Relaxed structures from a DFT study of B on Al's site next to Sc on Al's site in AlN (P63mc)

They can include metastable forms and reference structures, such as a clean host or a free molecule. Learned potentials proposed many of the starting structures, and made any amorphous part.

A periodic cell (Al148BN150Sc, charge +1, net moment 1 μB), relaxed in r2SCAN:
300
Lattice="15.5355 0 0 -7.7677 13.4541 0 0 0 14.9367" pbc="T T T"
Al -1.538 4.509 -0.001
Al 1.553 4.473 0
Al 4.659 4.473 0
Al 7.749 4.509 -0.001
Al 3.106 7.139 0.005
Al -3.106 7.186 -0.001
Al 0.004 7.173 -0.001
Al 6.208 7.173 -0.001
Al 9.318 7.186 -0.001
Al 1.567 9.807 0.013
Al 4.644 9.807 0.013
Al -4.662 9.869 0.001
Al -1.547 9.868 0.005
Al 7.759 9.868 0.005
Al 0.066 12.568 0.014
Al 6.145 12.568 0.014
B 3.106 11.988 0.153
N 3.106 12.284 1.607
N 0.025 1.79 1.896
N 3.106 1.786 1.898
N 6.187 1.79 1.896
N 9.199 1.861 1.859
N 12.548 1.861 1.859
N -1.54 4.505 1.897
N 1.555 4.476 1.898
N 4.657 4.476 1.898
N 7.751 4.505 1.897
N 10.873 4.486 1.895
N -3.107 7.179 1.899
N 0 7.166 1.898
N 3.106 7.15 1.901
N 6.212 7.166 1.898
N 9.318 7.179 1.899
N 1.541 9.807 1.9
N 4.671 9.807 1.9
N -4.662 9.865 1.9
N -1.551 9.862 1.903
N 7.763 9.862 1.903
N -6.22 12.55 1.898
N -3.104 12.55 1.898
N 0.017 12.555 1.902
N 6.195 12.555 1.902
Sc 10.873 0.819 2.349
Al 1.563 0.89 2.493
Al 4.648 0.89 2.493
Al 7.723 0.904 2.498
Al 14.024 0.904 2.498
Al 0.003 3.586 2.489
Al 3.106 3.579 2.49
Al 6.208 3.586 2.489
Al 9.3 3.621 2.494
Al 12.447 3.621 2.494
Al -1.553 6.285 2.494
Al 1.55 6.264 2.494
Al 4.662 6.264 2.494
Al 7.765 6.285 2.494
Al 10.873 6.285 2.489
Al -0.016 8.943 2.501
Al 3.106 8.93 2.501
Al 6.228 8.943 2.501
Al -3.111 8.97 2.493
Al 9.322 8.97 2.493
Al 1.523 11.585 2.461
Al 4.689 11.585 2.461
Al -4.662 11.657 2.489
Al -1.556 11.654 2.49
Al 7.767 11.654 2.49
N 1.553 0.892 4.392
N 4.659 0.892 4.392
N 7.763 0.894 4.39
N 10.873 0.878 4.432
N 13.984 0.894 4.39
N -0.002 3.583 4.389
N 3.106 3.582 4.39
N 6.214 3.583 4.389
N 9.319 3.589 4.389
N 12.428 3.589 4.389
N -1.554 6.28 4.393
N 1.551 6.273 4.393
N 4.661 6.273 4.393
N 7.766 6.28 4.393
N 10.873 6.28 4.388
N -3.108 8.971 4.392
N -0.002 8.966 4.396
N 3.106 8.959 4.393
N 6.213 8.966 4.396
N 9.319 8.971 4.392
N -4.662 11.66 4.389
N -1.549 11.658 4.387
N 1.57 11.658 4.355
N 4.642 11.658 4.355
N 7.76 11.658 4.387
Al 0.003 1.792 4.985
Al 3.106 1.789 4.984
Al 6.208 1.792 4.985
Al 9.315 1.795 4.985
Al 12.432 1.795 4.985
Al -1.552 4.486 4.982
Al 1.553 4.479 4.981
Al 4.659 4.479 4.981
Al 7.763 4.486 4.982
Al 10.873 4.487 4.98
Al -3.109 7.177 4.981
Al 0 7.171 4.987
Al 3.106 7.164 4.986
Al 6.212 7.171 4.987
Al 9.32 7.177 4.982
Al -4.662 9.867 4.982
Al -1.555 9.865 4.985
Al 1.555 9.858 4.979
Al 4.657 9.858 4.979
Al 7.767 9.865 4.985
Al 3.106 12.543 5.008
Al -6.217 12.553 4.983
Al -3.107 12.553 4.983
Al 0.004 12.554 4.973
Al 6.207 12.554 4.973
N -0.002 1.79 6.883
N 3.106 1.79 6.882
N 6.213 1.79 6.883
N 9.315 1.797 6.884
N 12.432 1.797 6.884
N -1.552 4.487 6.88
N 1.553 4.482 6.88
N 4.659 4.482 6.88
N 7.764 4.487 6.88
N 10.873 4.487 6.878
N -3.108 7.178 6.88
N 0.001 7.177 6.885
N 3.106 7.175 6.884
N 6.21 7.177 6.885
N 9.319 7.178 6.88
N -4.662 9.867 6.882
N -1.552 9.868 6.884
N 1.554 9.868 6.878
N 4.657 9.868 6.878
N 7.764 9.868 6.884
N 3.106 12.548 6.895
N -6.219 12.553 6.883
N -3.105 12.553 6.883
N 0.007 12.553 6.874
N 6.205 12.553 6.874
Al 1.553 0.893 7.472
Al 4.659 0.893 7.472
Al 7.765 0.892 7.472
Al 10.873 0.901 7.46
Al 13.981 0.892 7.472
Al -0.001 3.586 7.469
Al 3.106 3.584 7.47
Al 6.212 3.586 7.469
Al 9.318 3.593 7.467
Al 12.429 3.593 7.467
Al -1.555 6.281 7.469
Al 1.552 6.275 7.471
Al 4.659 6.275 7.471
Al 7.766 6.281 7.469
Al 10.873 6.283 7.467
Al -3.108 8.972 7.471
Al 0.001 8.97 7.473
Al 3.106 8.968 7.473
Al 6.211 8.97 7.473
Al 9.32 8.972 7.471
Al -4.662 11.66 7.473
Al -1.55 11.661 7.474
Al 1.55 11.655 7.481
Al 4.661 11.655 7.481
Al 7.762 11.661 7.474
N 1.552 0.894 9.372
N 4.66 0.894 9.372
N 7.767 0.89 9.376
N 10.873 0.906 9.364
N 13.98 0.89 9.376
N -0.001 3.586 9.368
N 3.106 3.584 9.369
N 6.213 3.586 9.368
N 9.318 3.596 9.366
N 12.429 3.596 9.366
N -1.553 6.285 9.368
N 1.553 6.276 9.37
N 4.659 6.276 9.37
N 7.764 6.285 9.368
N 10.873 6.287 9.366
N -3.106 8.975 9.371
N 0.005 8.974 9.376
N 3.106 8.971 9.378
N 6.206 8.974 9.376
N 9.318 8.975 9.371
N -4.662 11.663 9.375
N -1.546 11.664 9.378
N 1.556 11.661 9.379
N 4.656 11.661 9.379
N 7.757 11.664 9.378
Al 9.316 1.804 9.944
Al 12.431 1.804 9.944
Al 10.873 4.495 9.948
Al 3.106 12.569 9.947
Al 0 1.793 9.956
Al 3.106 1.791 9.957
Al 6.211 1.793 9.956
Al -1.55 4.491 9.952
Al 1.553 4.481 9.957
Al 4.658 4.481 9.957
Al 7.762 4.491 9.952
Al -3.107 7.181 9.956
Al 0.002 7.177 9.956
Al 3.106 7.171 9.957
Al 6.21 7.177 9.956
Al 9.319 7.181 9.956
Al -4.662 9.868 9.96
Al -1.553 9.868 9.96
Al 1.556 9.87 9.969
Al 4.656 9.87 9.969
Al 7.764 9.868 9.96
Al -6.219 12.555 9.963
Al -3.105 12.555 9.963
Al 0.008 12.554 9.975
Al 6.204 12.554 9.975
N 9.313 1.811 11.847
N 12.434 1.811 11.847
N 10.873 4.498 11.848
N -0.003 1.791 11.856
N 3.106 1.788 11.858
N 6.214 1.791 11.856
N -1.547 4.495 11.851
N 1.553 4.48 11.857
N 4.658 4.48 11.857
N 7.758 4.495 11.851
N -3.106 7.183 11.856
N 0.006 7.182 11.858
N 3.106 7.17 11.857
N 6.206 7.182 11.858
N 9.318 7.183 11.856
N -4.662 9.868 11.86
N -1.549 9.87 11.861
N 1.564 9.881 11.88
N 4.648 9.881 11.88
N 7.761 9.87 11.861
N 0.031 12.547 11.893
N 6.18 12.547 11.893
N -6.226 12.551 11.867
N -3.098 12.551 11.867
N 3.106 12.594 11.851
Al 1.552 0.894 12.445
Al 4.66 0.894 12.445
Al 7.768 0.9 12.436
Al 10.873 0.929 12.403
Al 13.979 0.9 12.436
Al -0.001 3.587 12.442
Al 3.106 3.582 12.445
Al 6.213 3.587 12.442
Al 9.316 3.611 12.425
Al 12.431 3.611 12.425
Al -1.552 6.288 12.44
Al 1.552 6.272 12.444
Al 4.66 6.272 12.444
Al 7.763 6.288 12.44
Al 10.873 6.291 12.443
Al -3.106 8.975 12.446
Al 0.002 8.974 12.442
Al 3.106 8.953 12.449
Al 6.209 8.974 12.442
Al 9.318 8.975 12.446
Al -4.662 11.66 12.449
Al -1.539 11.659 12.456
Al 1.605 11.672 12.467
Al 4.606 11.672 12.467
Al 7.751 11.659 12.456
N 1.552 0.888 14.343
N 4.66 0.888 14.343
N 7.764 0.888 14.334
N 13.982 0.888 14.334
N 10.873 1.171 14.31
N -0.005 3.581 14.345
N 3.106 3.578 14.346
N 6.217 3.581 14.345
N 9.31 3.632 14.324
N 12.436 3.632 14.324
N -1.551 6.294 14.341
N 1.548 6.267 14.346
N 4.663 6.267 14.346
N 7.762 6.294 14.341
N 10.873 6.296 14.344
N -3.102 8.981 14.348
N 0.008 8.979 14.343
N 6.203 8.979 14.343
N 9.314 8.981 14.348
N -4.662 11.662 14.35
N 3.106 8.93 14.351
N -1.497 11.664 14.359
N 1.764 11.682 14.42
N 4.448 11.682 14.42
N 7.709 11.664 14.359
Al 0.011 1.787 14.934
Al 3.106 1.783 14.935
Al 6.2 1.787 14.934
Al 9.23 1.866 14.929
Al 12.517 1.866 14.929
Al 10.873 4.506 14.93
Al -6.232 12.552 14.934
Al -3.092 12.552 14.934

A periodic cell (Al148BN150Sc), relaxed in r2SCAN:
300
Lattice="15.5355 0 0 -7.7677 13.4541 0 0 0 14.9367" pbc="T T T"
Al 3.078 1.721 0.006
Al -0.011 1.792 0.005
Al 9.361 1.789 0.003
Al 12.44 1.793 0.004
Al -1.549 4.486 0.001
Al 1.563 4.47 -0.001
Al 4.652 4.517 0.004
Al 7.781 4.521 0.001
Al 10.878 4.488 0.001
Al -3.103 7.175 0.002
Al -0.008 7.186 -0.001
Al 3.099 7.186 0.005
Al 6.215 7.184 0
Al 9.337 7.2 0.002
Al -4.624 9.891 0.011
Al -1.598 9.907 0.003
Al 1.545 9.862 0.005
Al 4.659 9.867 0.001
Al 7.777 9.871 0.003
B -3.167 12.539 0.017
Al -0.033 12.538 0.003
Al -6.168 12.562 0.004
Al 6.226 12.555 -0.001
N -3.122 12.555 1.696
N -0.004 1.794 1.904
N 3.099 1.788 1.899
N 9.326 1.795 1.903
N 12.43 1.794 1.904
N -1.552 4.485 1.901
N 1.557 4.482 1.899
N 4.659 4.489 1.903
N 7.77 4.49 1.903
N 10.876 4.485 1.902
N -3.106 7.173 1.902
N -0.001 7.178 1.899
N 3.104 7.178 1.904
N 6.213 7.177 1.902
N 9.325 7.18 1.902
N -4.658 9.861 1.903
N -1.561 9.867 1.896
N 1.55 9.865 1.903
N 4.658 9.866 1.901
N 7.768 9.866 1.902
N -6.216 12.559 1.898
N -0.005 12.559 1.897
N 3.102 12.556 1.899
N 6.214 12.556 1.899
N 6.214 1.792 1.99
Al -4.647 11.667 2.434
Al -1.581 11.673 2.426
Al 1.546 0.895 2.493
Al 4.647 0.867 2.456
Al 7.778 0.894 2.507
Al 10.877 0.896 2.493
Al 13.981 0.895 2.493
Al 0.001 3.588 2.491
Al 3.109 3.583 2.488
Al 6.214 3.598 2.507
Al 9.321 3.589 2.493
Al 12.43 3.588 2.491
Al -1.553 6.278 2.491
Al 1.552 6.278 2.488
Al 4.659 6.282 2.494
Al 7.77 6.284 2.492
Al 10.876 6.279 2.492
Al -3.107 8.965 2.49
Al -0.006 8.973 2.486
Al 3.104 8.971 2.493
Al 6.213 8.971 2.49
Al 9.323 8.973 2.491
Al 1.547 11.659 2.488
Al 4.658 11.66 2.487
Al 7.769 11.66 2.487
N -1.572 11.67 4.348
N 1.549 0.897 4.389
N 4.65 0.875 4.366
N 7.777 0.893 4.401
N 10.875 0.896 4.394
N 13.981 0.895 4.393
N 0 3.587 4.391
N 3.109 3.584 4.39
N 6.212 3.596 4.404
N 9.32 3.587 4.395
N 12.429 3.588 4.392
N -1.554 6.278 4.391
N 1.552 6.278 4.389
N 4.659 6.28 4.394
N 7.768 6.281 4.393
N 10.875 6.279 4.392
N -3.108 8.966 4.386
N -0.004 8.971 4.386
N 3.105 8.97 4.393
N 6.213 8.97 4.391
N 9.321 8.972 4.389
N -4.65 11.666 4.351
N 1.549 11.659 4.388
N 4.659 11.661 4.389
N 7.768 11.66 4.387
Al -0.001 1.793 4.981
Al 3.107 1.787 4.972
Al 6.208 1.788 4.955
Al 9.322 1.793 4.988
Al 12.428 1.793 4.981
Al -1.553 4.485 4.981
Al 1.554 4.483 4.979
Al 4.658 4.486 4.987
Al 7.767 4.487 4.988
Al 10.875 4.485 4.98
Al -3.107 7.176 4.981
Al -0.002 7.177 4.979
Al 3.104 7.176 4.98
Al 6.213 7.177 4.981
Al 9.322 7.178 4.98
Al -4.659 9.872 4.962
Al -1.559 9.874 4.96
Al 1.55 9.866 4.978
Al 4.659 9.867 4.98
Al 7.767 9.867 4.979
Al -6.209 12.555 4.963
Al -3.111 12.553 4.98
Al -0.01 12.553 4.969
Al 3.104 12.556 4.979
Al 6.214 12.555 4.98
N 0.001 1.792 6.882
N 3.108 1.79 6.875
N 6.209 1.791 6.868
N 9.318 1.792 6.889
N 12.428 1.793 6.881
N -1.553 4.485 6.881
N 1.553 4.484 6.88
N 4.659 4.483 6.889
N 7.766 4.484 6.889
N 10.875 4.485 6.88
N -3.107 7.177 6.881
N -0.001 7.177 6.88
N 3.105 7.175 6.881
N 6.213 7.176 6.881
N 9.321 7.177 6.881
N -4.661 9.869 6.866
N -1.556 9.869 6.864
N 1.55 9.866 6.879
N 4.659 9.866 6.881
N 7.768 9.867 6.88
N -6.213 12.555 6.867
N -3.109 12.556 6.877
N -0.006 12.555 6.873
N 3.105 12.555 6.88
N 6.214 12.555 6.881
Al 1.555 0.892 7.467
Al 4.662 0.898 7.469
Al 7.758 0.895 7.471
Al 10.875 0.894 7.47
Al 13.982 0.895 7.469
Al 0 3.587 7.47
Al 3.104 3.584 7.469
Al 6.212 3.579 7.473
Al 9.322 3.588 7.47
Al 12.428 3.588 7.469
Al -1.554 6.279 7.47
Al 1.552 6.278 7.47
Al 4.659 6.28 7.469
Al 7.767 6.281 7.47
Al 10.875 6.28 7.469
Al -3.108 8.974 7.465
Al -0.005 8.972 7.466
Al 3.105 8.97 7.468
Al 6.214 8.97 7.47
Al 9.324 8.972 7.467
Al -4.665 11.657 7.462
Al -1.555 11.656 7.463
Al 1.549 11.66 7.467
Al 4.659 11.66 7.471
Al 7.77 11.661 7.468
N 1.555 0.89 9.371
N 4.662 0.897 9.373
N 7.756 0.896 9.386
N 10.876 0.894 9.368
N 13.982 0.895 9.369
N 0 3.586 9.37
N 3.103 3.582 9.37
N 6.213 3.577 9.385
N 9.324 3.589 9.367
N 12.429 3.587 9.369
N -1.554 6.279 9.37
N 1.551 6.277 9.372
N 4.66 6.28 9.368
N 7.768 6.282 9.369
N 10.875 6.28 9.37
N -3.108 8.974 9.371
N -0.006 8.971 9.37
N 3.105 8.97 9.368
N 6.214 8.971 9.37
N 9.325 8.973 9.37
N -4.666 11.656 9.356
N -1.555 11.655 9.356
N 1.549 11.661 9.369
N 4.659 11.66 9.372
N 7.771 11.662 9.372
Al -3.11 12.547 9.934
Al 0 1.791 9.956
Al 3.106 1.788 9.963
Al 6.204 1.787 9.996
Al 9.324 1.795 9.95
Al 12.429 1.793 9.957
Al -1.553 4.484 9.959
Al 1.553 4.483 9.962
Al 4.654 4.486 9.953
Al 7.772 4.487 9.953
Al 10.876 4.486 9.959
Al -3.107 7.178 9.957
Al -0.001 7.177 9.961
Al 3.105 7.177 9.958
Al 6.213 7.177 9.959
Al 9.323 7.179 9.959
Al -4.66 9.872 9.967
Al -1.557 9.872 9.968
Al 1.55 9.866 9.957
Al 4.659 9.866 9.959
Al 7.769 9.867 9.959
Al -0.01 12.546 9.962
Al -6.207 12.551 9.969
Al 3.104 12.555 9.961
Al 6.215 12.556 9.961
N 9.331 1.798 11.845
N 4.649 4.492 11.847
N 7.777 4.493 11.848
N -3.114 12.535 11.809
N -0.001 1.792 11.855
N 3.106 1.781 11.867
N 6.193 1.78 11.945
N 12.431 1.794 11.856
N -1.551 4.485 11.859
N 1.557 4.48 11.865
N 10.878 4.487 11.86
N -3.106 7.178 11.857
N -0.001 7.18 11.863
N 3.103 7.178 11.857
N 6.214 7.176 11.86
N 9.326 7.184 11.859
N -4.657 9.879 11.873
N -1.559 9.88 11.876
N 1.55 9.863 11.856
N 4.659 9.866 11.86
N 7.769 9.866 11.859
N -6.196 12.547 11.878
N -0.019 12.536 11.864
N 3.1 12.554 11.863
N 6.218 12.554 11.863
Al 7.801 0.875 12.432
Al 10.88 0.897 12.448
Al 13.982 0.895 12.448
Al 0.001 3.585 12.448
Al 3.113 3.576 12.449
Al 6.212 3.625 12.434
Al 9.323 3.589 12.446
Al 12.431 3.587 12.449
Al -1.554 6.279 12.448
Al 1.553 6.278 12.449
Al 4.656 6.285 12.448
Al 7.773 6.288 12.448
Al 10.877 6.281 12.448
Al 3.103 8.971 12.448
Al 6.215 8.972 12.449
Al 4.66 11.659 12.45
Al 4.616 0.819 12.465
Al 1.544 0.892 12.452
Al -3.108 8.969 12.453
Al -0.007 8.977 12.452
Al 9.327 8.978 12.452
Al -4.626 11.67 12.487
Al -1.597 11.678 12.482
Al 1.544 11.653 12.451
Al 7.776 11.658 12.453
N 7.901 0.826 14.305
N 1.518 0.889 14.346
N 10.903 0.894 14.346
N 13.983 0.894 14.347
N 0.003 3.585 14.349
N 9.323 3.589 14.348
N 12.433 3.588 14.35
N 6.214 3.724 14.309
N -1.553 6.279 14.347
N 4.647 6.304 14.348
N 7.786 6.313 14.348
N 10.878 6.282 14.348
N -3.108 8.962 14.348
N 3.1 8.974 14.348
N 6.218 8.979 14.349
N 4.662 11.66 14.35
N 4.515 0.595 14.372
N 3.132 3.542 14.354
N 1.551 6.276 14.351
N -0.026 8.997 14.353
N 9.345 9.002 14.352
N 1.53 11.642 14.35
N -4.507 11.722 14.419
N 7.8 11.662 14.352
N -1.733 11.76 14.41
Sc 6.181 1.744 14.859
Al 3.097 12.554 14.934

A periodic cell (Al148BN150Sc, charge -1, net moment 1 μB), relaxed in r2SCAN:
300
Lattice="15.5355 0 0 -7.7677 13.4541 0 0 0 14.9367" pbc="T T T"
Al -0.004 1.794 0.004
Al 12.438 1.793 0.003
Al -1.551 4.485 0.002
Al 1.549 4.484 0.009
Al 7.804 4.545 0.013
Al 10.881 4.486 0.001
Al -3.102 7.172 0.005
Al -0.01 7.19 0.001
Al 3.094 7.191 0.006
Al 9.342 7.206 0.005
Al -4.629 9.878 0.016
Al -1.596 9.902 0.004
Al 1.54 9.866 0.006
Al 4.657 9.87 0.001
Al 7.778 9.872 0.004
B -3.184 12.507 0.035
Al -6.161 12.562 0.002
Al 6.226 12.557 -0.001
N -3.128 12.528 1.718
N -0.007 1.795 1.905
N 3.096 1.789 1.889
N 9.322 1.797 1.898
N 12.428 1.794 1.905
N -1.554 4.485 1.904
N 1.546 4.489 1.91
N 4.655 4.499 1.904
N 7.78 4.5 1.916
N 10.878 4.486 1.904
N -3.106 7.17 1.906
N -0.004 7.178 1.903
N 3.1 7.183 1.907
N 6.214 7.18 1.903
N 9.327 7.182 1.907
N -4.66 9.851 1.91
N -1.561 9.858 1.9
N 1.547 9.867 1.905
N 4.657 9.868 1.903
N 7.768 9.866 1.904
N -6.217 12.557 1.899
N -0.011 12.56 1.894
N 3.1 12.557 1.898
N 6.213 12.556 1.9
N 6.197 1.802 1.97
Al 4.649 0.866 2.428
Al -4.65 11.659 2.44
Al -1.584 11.668 2.426
Al 1.551 0.897 2.483
Al 7.754 0.906 2.478
Al 10.87 0.898 2.487
Al 13.98 0.896 2.491
Al -0.002 3.587 2.493
Al 3.109 3.582 2.473
Al 6.211 3.594 2.485
Al 9.321 3.589 2.492
Al 12.429 3.588 2.492
Al -1.553 6.277 2.494
Al 1.55 6.281 2.492
Al 4.657 6.284 2.491
Al 7.77 6.287 2.496
Al 10.875 6.278 2.494
Al -3.108 8.963 2.494
Al -0.007 8.972 2.488
Al 3.102 8.974 2.493
Al 6.212 8.972 2.49
Al 9.321 8.971 2.496
Al 1.54 11.665 2.482
Al 4.656 11.663 2.486
Al 7.769 11.661 2.486
N -1.571 11.666 4.349
N 1.547 0.896 4.384
N 4.646 0.872 4.354
N 7.774 0.894 4.385
N 10.874 0.897 4.389
N 13.98 0.895 4.392
N -0.003 3.587 4.393
N 3.107 3.584 4.383
N 6.212 3.6 4.393
N 9.322 3.588 4.394
N 12.429 3.588 4.393
N -1.554 6.277 4.395
N 1.551 6.28 4.393
N 4.658 6.284 4.394
N 7.768 6.285 4.397
N 10.874 6.279 4.395
N -3.109 8.964 4.391
N -0.004 8.97 4.389
N 3.104 8.972 4.394
N 6.212 8.972 4.392
N 9.319 8.971 4.395
N -4.655 11.661 4.357
N 1.548 11.66 4.384
N 4.658 11.661 4.388
N 7.766 11.659 4.387
Al 6.204 1.789 4.935
Al -0.001 1.792 4.979
Al 3.109 1.785 4.96
Al 9.317 1.792 4.977
Al 12.427 1.793 4.979
Al -1.553 4.484 4.983
Al 1.556 4.482 4.975
Al 4.658 4.485 4.976
Al 7.765 4.486 4.979
Al 10.874 4.484 4.981
Al -3.107 7.175 4.984
Al -0.002 7.177 4.982
Al 3.104 7.177 4.981
Al 6.212 7.178 4.982
Al 9.321 7.178 4.984
Al -4.66 9.871 4.967
Al -1.559 9.874 4.963
Al 1.548 9.868 4.977
Al 4.658 9.868 4.98
Al 7.766 9.868 4.981
Al -6.209 12.555 4.962
Al -3.113 12.554 4.971
Al -0.012 12.557 4.958
Al 3.101 12.557 4.975
Al 6.213 12.556 4.979
N 0 1.792 6.879
N 3.107 1.79 6.865
N 6.21 1.79 6.852
N 9.32 1.792 6.879
N 12.429 1.793 6.879
N -1.553 4.484 6.883
N 1.553 4.484 6.876
N 4.659 4.484 6.879
N 7.766 4.485 6.881
N 10.876 4.485 6.881
N -3.107 7.177 6.884
N -0.001 7.176 6.883
N 3.104 7.176 6.881
N 6.213 7.177 6.881
N 9.322 7.177 6.884
N -4.661 9.869 6.871
N -1.556 9.868 6.867
N 1.55 9.866 6.879
N 4.659 9.867 6.881
N 7.767 9.867 6.882
N -6.213 12.553 6.865
N -3.11 12.556 6.87
N -0.006 12.553 6.864
N 3.105 12.555 6.876
N 6.214 12.555 6.88
Al 1.557 0.892 7.462
Al 4.664 0.899 7.461
Al 7.759 0.894 7.458
Al 10.873 0.895 7.465
Al 13.983 0.895 7.469
Al 0.003 3.586 7.471
Al 3.106 3.582 7.464
Al 6.212 3.578 7.465
Al 9.319 3.588 7.466
Al 12.428 3.587 7.471
Al -1.554 6.279 7.473
Al 1.553 6.275 7.472
Al 4.66 6.277 7.468
Al 7.766 6.278 7.471
Al 10.875 6.279 7.472
Al -3.108 8.974 7.468
Al -0.006 8.972 7.469
Al 3.104 8.969 7.469
Al 6.213 8.969 7.472
Al 9.324 8.972 7.471
Al -4.661 11.661 7.465
Al -1.557 11.66 7.462
Al 1.547 11.661 7.464
Al 4.659 11.66 7.471
Al 7.771 11.662 7.47
N 1.553 0.888 9.362
N 4.666 0.902 9.36
N 7.768 0.89 9.363
N 10.879 0.893 9.363
N 13.983 0.894 9.368
N 0.004 3.586 9.372
N 3.105 3.58 9.361
N 6.213 3.576 9.371
N 9.323 3.59 9.362
N 12.43 3.587 9.37
N -1.553 6.278 9.372
N 1.552 6.274 9.374
N 4.66 6.28 9.364
N 7.768 6.279 9.369
N 10.876 6.279 9.371
N -3.108 8.974 9.372
N -0.007 8.971 9.372
N 3.105 8.969 9.369
N 6.214 8.97 9.372
N 9.326 8.973 9.373
N -4.661 11.661 9.359
N -1.558 11.658 9.354
N 1.551 11.659 9.364
N 4.66 11.66 9.372
N 7.772 11.661 9.373
Al 9.324 1.794 9.945
Al 0.004 1.79 9.958
Al 3.108 1.786 9.962
Al 6.217 1.783 9.99
Al 12.43 1.792 9.958
Al -1.55 4.483 9.961
Al 1.563 4.477 9.974
Al 4.657 4.481 9.955
Al 7.765 4.481 9.962
Al 10.874 4.484 9.96
Al -3.107 7.179 9.961
Al 0 7.176 9.964
Al 3.107 7.173 9.961
Al 6.214 7.173 9.962
Al 9.322 7.177 9.962
Al -4.658 9.877 9.971
Al -1.558 9.877 9.972
Al 1.551 9.866 9.959
Al 4.659 9.865 9.961
Al 7.77 9.866 9.962
Al -0.01 12.547 9.958
Al -6.204 12.553 9.972
Al -3.108 12.564 9.954
Al 3.103 12.556 9.96
Al 6.217 12.556 9.962
N 9.346 1.799 11.836
N 4.647 4.501 11.84
N -3.112 12.571 11.826
N -0.005 1.791 11.855
N 3.082 1.775 11.85
N 6.243 1.766 11.903
N 12.435 1.793 11.856
N -1.548 4.484 11.86
N 1.571 4.473 11.874
N 7.765 4.486 11.851
N 10.877 4.487 11.859
N -3.105 7.178 11.859
N 0 7.179 11.864
N 3.103 7.18 11.858
N 6.215 7.178 11.862
N 9.326 7.184 11.86
N -4.655 9.884 11.874
N -1.561 9.884 11.876
N 1.551 9.862 11.857
N 4.659 9.866 11.861
N 7.769 9.866 11.861
N -6.199 12.543 11.879
N -0.014 12.527 11.855
N 3.101 12.554 11.862
N 6.218 12.553 11.864
Al 7.815 0.869 12.421
Al 10.882 0.898 12.449
Al 9.314 3.589 12.445
Al 12.431 3.587 12.448
Al -1.552 6.279 12.45
Al 10.876 6.281 12.45
Al 1.544 0.889 12.451
Al 4.624 0.893 12.532
Al 13.984 0.896 12.45
Al 0.01 3.584 12.451
Al 3.148 3.55 12.483
Al 6.177 3.597 12.472
Al 1.557 6.272 12.453
Al 4.657 6.282 12.45
Al 7.77 6.278 12.453
Al -3.108 8.972 12.456
Al -0.009 8.979 12.453
Al 3.102 8.97 12.45
Al 6.216 8.97 12.452
Al 9.33 8.98 12.453
Al -4.615 11.685 12.497
Al -1.603 11.692 12.488
Al 1.541 11.652 12.453
Al 4.659 11.659 12.451
Al 7.778 11.657 12.456
N 7.9 0.825 14.283
N 1.522 0.893 14.344
N 10.902 0.897 14.347
N 13.984 0.895 14.349
N 9.332 3.594 14.348
N 12.434 3.588 14.349
N 6.252 3.815 14.329
N -1.553 6.277 14.35
N 4.641 6.321 14.349
N 4.486 0.492 14.416
N -0.004 3.587 14.352
N 3.101 3.578 14.384
N 1.544 6.287 14.355
N 7.799 6.336 14.352
N 10.881 6.282 14.351
N -3.108 8.954 14.351
N -0.026 8.994 14.353
N 3.097 8.981 14.351
N 6.217 8.983 14.352
N 9.343 9 14.353
N 1.527 11.644 14.352
N -4.525 11.685 14.428
N -1.728 11.734 14.415
N 4.66 11.663 14.351
N 7.798 11.664 14.355
Sc 6.118 1.783 14.767
Al 3.114 1.723 14.916
Al 9.343 1.789 14.93
Al 4.656 4.523 14.933
Al 6.217 7.184 14.935
Al -0.048 12.552 14.932
Al 3.091 12.557 14.931
